* L12 ZnPt$_{3}$ (Pm-3m, #221): DFT-r2SCAN computed bandgap 0.00 eV
* SrMg$_{2}$I$_{6}$, chlorine substituting for iodine (next to 2 Mg and 1 Sr) in a sheet, 1/18 substitution: DFT-PBEsol electron affinity (EA) 2.96 eV